With PBEsol, we obtain for Mo at the Σ5 (310)[001] symmetric tilt grain boundary in fcc Rh (1.09 solute atoms per nm²) (remark: the same calculation in r2SCAN missed its lab check) a most negative segregation energy among the sites, from the most stable site in bulk Rh (negative = attractive) of -0.20 eV.